| Crystal | Symmetry | System | Functional | E_form [eV] |
|---|---|---|---|---|
| ordered In0.4Al0.6P0.2Sb0.8 | Imm2 | neutral Al vacancy defect (site 2 of 3), 50-atom cell, from the pure elements | r2SCAN | 3.2 |